r2SCAN run on hexagonal YRh₄Cd [P6₃mc, hexagonal] finished: crystal density = 10.09 g/cm3, cohesive energy = 4.99 eV atom⁻¹, total DOS at the Fermi energy = 0.47 per eV per atom
r2SCAN run on Ti3BeB5 [P-62m] finished: r2SCAN electron-phonon resistivity at 300 K in the lowest-resistivity direction = 6.92 micro-ohm cm, ratio of the largest to the smallest principal resistivity calculated with r2SCAN = 1.61, Ziman resistivity ρ_e-ph at T = 77 K (r²SCAN) = 0.23 micro-ohm cm, phonon-limited (1/ρ)(dρ/dT) at T = 300 K = 0.533 % per K, r2SCAN Drude scattering time τ at 300 K = 29.8 fs, unscreened plasma frequency ω_p from the r²SCAN functional = 4.56 eV
HSE06 run on monoclinic La₂CdZnTi₂O₉ [P2₁/c, monoclinic] finished: calculated minimum direct energy gap = 4.42 eV, calculated electronic band gap E_g with SOC included = 4.35 eV, crystal density = 6.46 g/cm3, energy relative to competing phases = 48 meV atom⁻¹
r2SCAN run on orthorhombic Nd₃ON₂ [Immm, orthorhombic] finished: minimum plasma energy over polarizations = 4.86 eV, ratio of the second-largest to the largest principal plasma energy = 0.97, fraction of incident solar radiation absorbed by a flat surface = 45 %, visible light transmittance of a film 10 nm thick = 91 %, −ε′/ε″ (633 nm) = 0.00, reflectance at 633 nm = 16 %
HSE06 run on Bi2HfO4S [Pc] finished: calculated energy band gap = 1.88 eV
Boltzmann equation in PET-MAD, on a structure that the potential relaxed and DFT didn't run on MgV2O6 [C2/m], temperature: 300 finished: average lattice thermal conductivity at 300 K from the Boltzmann transport equation with a machine-learned potential = 4.53 W m⁻¹ K⁻¹, lattice thermal conductivity along the most conductive direction at 300 K from the Boltzmann transport equation with a machine-learned potential = 6.14 W m⁻¹ K⁻¹, min. principal κ_L (300 K, BTE, MLIP) = 3.14 W m⁻¹ K⁻¹, MLIP-based Boltzmann-transport lattice thermal conductivity anisotropy (highest/lowest direction) at 300 K = 1.95, average isotopically pure lattice thermal conductivity at 300 K (BTE, machine-learning potential) = 4.54 W m⁻¹ K⁻¹, average fractional linewidth Γ/ω at T = 300 K from the phonon BTE with an ML potential = 3.88 %
r2SCAN with the gap of HSE06, with independent particles run on orthorhombic HfTaNbON₄ [Cmc2₁, orthorhombic] finished: extinction coefficient κ of the film at a wavelength of 248 nm = 1.76, n (film, λ = 248 nm) = 2.91
r2SCAN run on triclinic Sc₆Si₁₀O₂₉ [P1̄, triclinic] (remark: without LO-TO splitting) finished: ω_max(Γ) = 1204 cm^-1
rev-vdW-DF2 run on orthorhombic NbSe₅ [Cmcm, orthorhombic] finished: formation energy = -0.42 eV atom⁻¹
r2SCAN run on hexagonal Hf₅Si₃B(0001) surface [P6₃/mcm, hexagonal] finished: E_vac − E_F = 3.44 eV
HSE06 run on AcAs [Fm-3m] finished: calculated minimum direct energy gap = 0.71 eV, calculated electronic band gap E_g with SOC included = 0.27 eV, crystal density = 7.55 g/cm3
r2SCAN+rVV10 run on monoclinic BaNi₂ [P2₁/m, monoclinic] finished: total magnetic moment per atom = 0.38 μB per atom
r2SCAN run on triclinic Rb₅Ge₂H₄ [P1̄, triclinic] finished: transparency bandwidth above the lowest plasmon energy = 1.92 eV, width of the hyperbolic energy window = 0.17 eV, C* value in CIELAB colour space = 3, L* = 28, CIELAB red–green component = -2, b* = -1
r2SCAN run on orthorhombic HgGaAlGeAs₄ [P222, orthorhombic] finished: incompressibility = 66 GPa
r2SCAN run on rhombohedral NaLuO₂ [R3̄m, rhombohedral] finished: atomic volume = 13.1 A^3/atom
r2SCAN+rVV10 run on trigonal CaIn₂SbAs(101̄0) surface [P3̄m1, trigonal] finished: E_vac − E_F = 3.80 eV